Computed values

Mg3BN3 (R-3c)
functional: r²SCAN
total magnetic moment per atom: 0.00 μ_B/atom

Y2CoIn8 (P4/mmm)
functional: r²SCAN
total magnetic moment per atom: 0.00 μ_B/atom

LiAgTe2F10 (P2/c)
functional: r²SCAN+D4
total magnetic moment per atom: 0.00 μ_B/atom

La2GeBr2 (P-3m1)
functional: r²SCAN+rVV10
total magnetic moment per atom: 0.00 μ_B/atom

Zr3FeAl3Si2 (P-62m)
functional: r²SCAN
total magnetic moment per atom: 0.00 μ_B/atom

Si7P3H13 (P1)
functional: r²SCAN
total magnetic moment per atom: 0.00 μ_B/atom

Ba2La2Rh7 (P-3m1)
functional: r²SCAN
total magnetic moment per atom: 0.00 μ_B/atom

BaSrZr2N4 (R-3m)
functional: r²SCAN
total magnetic moment per atom: 0.00 μ_B/atom